Computed values

crystal & space group & theory & enthalpy of formation [eV per atom] \\
\hline
CaAg2Sn & P4/mmm & DFT (LDA) & -0.29 \\